PBEsol gives the As_P defect in In₃N₂P in Cc, #9 (1 out of 6) a theoretical gap between the highest occupied and lowest unoccupied levels of 0.000 eV.
WC predicts that the W_Nb defect in Nb₂Pd₉Bi intermetallic in P4/mmm, #123 (1 out of 4) has an electronic DOS in a window of about ±0.4 eV centered on the Fermi energy of 0.809 states/eV per atom.